r2SCAN+rVV10 with HSE06 band edges predicts that an interstitial Pt atom in cubic Al4Sb3As (P-43m) (atomically ordered alloy, growth limit most favourable to defect formation, platinum chemical potential of -1.91 eV measured from the element) (remark: a lower state may be missing; not checked against measurements) has a defect formation energy ΔH_D,q (q = +1, E_F = E_V) of 2.44 eV, a defect formation energy ΔH_D,q (q = 0, E_F = E_V) of 2.63 eV, a defect formation energy ΔH_D,q (q = -1, E_F = E_V) of 4.10 eV, a defect formation energy ΔH_D,q (q = -2, E_F = E_V) of 5.52 eV and an E_form (E_F at midgap) of 2.63 eV. r2SCAN+rVV10 with HSE06 band edges predicts that an interstitial Al atom in rock-salt lead monosulfide (under the most favourable growth conditions for the dopant, Δμ_Al = -1.29 eV relative to the elemental phase) (remark: a lower state may be missing; not checked against measurements) has a defect formation energy ΔH_D,q (q = +3, E_F = E_V) of -0.02 eV and an E_form (E_F at midgap) of 1.19 eV. r2SCAN with HSE06 band edges predicts that an interstitial Li atom in cubic Al8SbAs7 (F-43m) (atomically ordered alloy, growth limit most favourable to defect formation, lithium chemical potential of -0.84 eV measured from the element) (remark: a lower state may be missing; not checked against measurements) has a defect formation energy ΔH_D,q (q = +1, E_F = E_V) of -0.56 eV and an E_form (E_F at midgap) of 0.27 eV. r2SCAN+rVV10 with HSE06 band edges + a hydrogenic model with r2SCAN's band mass predicts that Si on Bi's site in rhombohedral Bi2Se3 (R-3m) (in the growth that favours it most, with chemical potentials relative to the elements of -0.19 eV for Si and 0 eV for Bi) (remark: not checked against measurements) has a defect formation energy ΔH_D,q (q = 0, E_F = E_V) of 1.25 eV. r2SCAN with HSE06 band edges predicts that Nb replacing Al in monoclinic ScAl7N8 (Cm) (chemically ordered alloy, host site 2a with 4-fold N coordination, d_avg = 1.91 Å, in the growth limit that most favors the defect, μ_Nb = -0.39 eV and μ_Al = -0.51 eV vs. the elements) (remark: the host itself is unstable; the chemical potentials are unsure; the defect may not keep this charge in a larger cell; an unsure finite-size correction; not checked against measurements) has a defect formation energy ΔH_D,q (q = -3, E_F = E_V) of 19.52 eV. hybrid DFT (HSE06) gives Zr replacing Ba in rhombohedral barium metatitanate (μ_i = μ_i(pure element) for every species) (remark: not converged with the cell's size; a hybrid suits this metal reservoir poorly; not checked against measurements) a defect formation energy ΔH_D,q (q = +1, E_F = E_V) of -1.87 eV. r2SCAN with HSE06 band edges gives interstitial As in PbZrO3 (Pbam) (in the growth that favours it most, with chemical potentials relative to the elements of -0.07 eV for As) (remark: a lower state may be missing; not checked against measurements) a defect formation energy ΔH_D,q (q = +4, E_F = E_V) of -4.01 eV, a defect formation energy ΔH_D,q (q = +3, E_F = E_V) of -2.73 eV, a defect formation energy ΔH_D,q (q = +2, E_F = E_V) of -0.56 eV, a defect formation energy ΔH_D,q (q = +1, E_F = E_V) of 1.79 eV, a defect formation energy ΔH_D,q (q = 0, E_F = E_V) of 4.14 eV and a defect formation energy ΔH_D,q (q = -1, E_F = E_V) of 6.43 eV. r2SCAN with HSE06 band edges gives Br replacing O in monoclinic tungstia (WO3) (P21/c) (occupying the 4e lattice site, which has 2 tungsten nearest neighbours at 1.97 Å on average, grown to best favour this defect, with bromine and oxygen chemical potentials of -1.08 eV and -2.3 eV measured from their elemental values) (remark: not checked against measurements) a defect formation energy ΔH_D,q (q = +3, E_F = E_V) of -3.23 eV, a defect formation energy ΔH_D,q (q = +2, E_F = E_V) of -1.41 eV, a defect formation energy ΔH_D,q (q = +1, E_F = E_V) of -0.51 eV and an E_form (E_F at midgap) of 1.04 eV. hybrid DFT (HSE06) gives an interstitial Si atom in luzonite Ga3AlAs4 (ordered compound, μ_i set to the pure elements) (remark: a lower state may be missing; the guest may have taken a host atom's site; not checked against measurements) a defect formation energy ΔH_D,q (q = +4, E_F = E_V) of 2.12 eV. r2SCAN with HSE06 band edges gives Er replacing Al in cubic aluminum monophosphide (at the chemical-potential limit giving the lowest formation energy, Δμ(Er) = -2.17 eV, Δμ(Al) = 0 eV (elemental references)) (remark: the defect may not keep this charge in a larger cell; the guest's 4f shell is frozen; not checked against measurements) a defect formation energy ΔH_D,q (q = -1, E_F = E_V) of 5.04 eV. r2SCAN+rVV10 with HSE06 band edges gives Ir replacing Al in tetragonal Al2SbAs (P-4m2) (ordered phase of the alloy, optimal growth conditions for incorporation, chemical potentials of -1.59 eV (Ir) and -0.48 eV (Al) relative to their elemental references) (remark: not checked against measurements) a defect formation energy ΔH_D,q (q = +2, E_F = E_V) of 2.93 eV, a defect formation energy ΔH_D,q (q = +1, E_F = E_V) of 3.01 eV, a defect formation energy ΔH_D,q (q = 0, E_F = E_V) of 3.47 eV, a defect formation energy ΔH_D,q (q = -1, E_F = E_V) of 4.69 eV, a defect formation energy ΔH_D,q (q = -2, E_F = E_V) of 6.44 eV and an E_form (E_F at midgap) of 3.47 eV. hybrid DFT (HSE06) predicts that Rh replacing Hf in hafnium zirconate (HfZrO4) (P21) (ordered compound, μ_i set to the pure elements) (remark: a hybrid suits this metal reservoir poorly; not checked against measurements) has a defect formation energy ΔH_D,q (q = -2, E_F = E_V) of 15.37 eV and a defect formation energy ΔH_D,q (q = -3, E_F = E_V) of 19.54 eV. r2SCAN with HSE06 band edges gives Pb replacing Ca in fluorite calcium difluoride (at the chemical-potential limit giving the lowest formation energy, Δμ(Pb) = 0 eV, Δμ(Ca) = -5.04 eV (elemental references)) (remark: not checked against measurements) a defect formation energy ΔH_D,q (q = +2, E_F = E_V) of -4.93 eV, a defect formation energy ΔH_D,q (q = +1, E_F = E_V) of -2.37 eV, a defect formation energy ΔH_D,q (q = 0, E_F = E_V) of 0.31 eV, a defect formation energy ΔH_D,q (q = -1, E_F = E_V) of 8.97 eV, a defect formation energy ΔH_D,q (q = -2, E_F = E_V) of 17.12 eV and an E_form (E_F at midgap) of 0.31 eV. r2SCAN with HSE06 band edges gives Sr replacing Al in cubic Ga7AlAs8 (F-43m) (ordered phase of the alloy, optimal growth conditions for incorporation, chemical potentials of -2.57 eV (Sr) and -1.14 eV (Al) relative to their elemental references) (remark: not converged with the cell's size; not checked against measurements) a defect formation energy ΔH_D,q (q = 0, E_F = E_V) of 3.18 eV, a defect formation energy ΔH_D,q (q = -1, E_F = E_V) of 3.69 eV and an E_form (E_F at midgap) of 2.94 eV. r2SCAN with HSE06 band edges gives an interstitial O atom in cubic MgZn3Se4 (P-43m) (atomically ordered alloy, growth limit most favourable to defect formation, oxygen chemical potential of -3.04 eV measured from the element) (remark: a lower state may be missing; not checked against measurements) a defect formation energy ΔH_D,q (q = +1, E_F = E_V) of 2.51 eV, a defect formation energy ΔH_D,q (q = 0, E_F = E_V) of 2.69 eV, a defect formation energy ΔH_D,q (q = -2, E_F = E_V) of 6.22 eV and an E_form (E_F at midgap) of 2.69 eV. r2SCAN with HSE06 band edges + a hydrogenic model with r2SCAN's band mass predicts that Er replacing Sr in cubic perovskite strontium titanium trioxide (at the chemical-potential limit giving the lowest formation energy, Δμ(Er) = -2.54 eV, Δμ(Sr) = -2.13 eV (elemental references)) (remark: the guest's 4f shell is frozen; not checked against measurements) has a defect formation energy ΔH_D,q (q = 0, E_F = E_V) of 0.38 eV. r2SCAN with HSE06 band edges gives an interstitial Cu atom in tetragonal InAlP2 (P-4m2) (under the most favourable growth conditions for the dopant, Δμ_Cu = 0 eV relative to the elemental phase) (remark: a lower state may be missing; not checked against measurements) a defect formation energy ΔH_D,q (q = +1, E_F = E_V) of -0.01 eV, a defect formation energy ΔH_D,q (q = -1, E_F = E_V) of 4.51 eV and an E_form (E_F at midgap) of 1.12 eV. r2SCAN with HSE06 band edges predicts that an interstitial C atom in zinc-blende ZnS (under the most favourable growth conditions for the dopant, Δμ_C = 0 eV relative to the elemental phase) (remark: a lower state may be missing; an unsure finite-size correction; not checked against measurements) has a defect formation energy ΔH_D,q (q = +3, E_F = E_V) of 3.16 eV. r2SCAN with HSE06 band edges + a hydrogenic model with r2SCAN's band mass predicts that an interstitial Li atom in orthorhombic MgZnO2 (Pmc21) (atomically ordered alloy, growth limit most favourable to defect formation, lithium chemical potential of -1.38 eV measured from the element) (remark: a lower state may be missing; the host itself is unstable; the chemical potentials are unsure; not checked against measurements) has a defect formation energy ΔH_D,q (q = 0, E_F = E_V) of 1.83 eV. r2SCAN with HSE06 band edges gives Br on O's site in monoclinic HfO2 (P21/c) (on the 4e site with 3 Hf + 1 O neighbours at a mean 2.19 Å, in the growth that favours it most, with chemical potentials relative to the elements of -1.93 eV for Br and -5.57 eV for O) (remark: an unsure finite-size correction; not checked against measurements) a defect formation energy ΔH_D,q (q = +3, E_F = E_V) of -2.30 eV. hybrid DFT (HSE06) predicts that Bi replacing Te in cubic Mg3CdTe4 (P-43m) (ordered compound, μ_i set to the pure elements) (remark: not checked against measurements) has a defect formation energy ΔH_D,q (q = -1, E_F = E_V) of 3.88 eV. r2SCAN with HSE06 band edges predicts that Sc replacing Y in YAG (yttrium aluminium garnet) (Ia-3d) (at the chemical-potential limit giving the lowest formation energy, Δμ(Sc) = -8.01 eV, Δμ(Y) = -8.43 eV (elemental references)) (remark: not checked against measurements) has a defect formation energy ΔH_D,q (q = +2, E_F = E_V) of -0.56 eV, a defect formation energy ΔH_D,q (q = 0, E_F = E_V) of 0.30 eV, a defect formation energy ΔH_D,q (q = -1, E_F = E_V) of 6.25 eV and an E_form (E_F at midgap) of 0.30 eV. hybrid DFT (HSE06) predicts that Cu replacing Si in zircon-type hafnium(IV) silicate (μ_i = μ_i(pure element) for every species) (remark: not checked against measurements) has a defect formation energy ΔH_D,q (q = -3, E_F = E_V) of 20.83 eV. r2SCAN with HSE06 band edges gives Y replacing In in cubic InAl3As4 (P-43m) (ordered phase of the alloy, optimal growth conditions for incorporation, chemical potentials of -2.86 eV (Y) and 0 eV (In) relative to their elemental references) (remark: the defect may not keep this charge in a larger cell; not checked against measurements) a defect formation energy ΔH_D,q (q = +1, E_F = E_V) of 2.45 eV and a defect formation energy ΔH_D,q (q = -1, E_F = E_V) of 4.58 eV.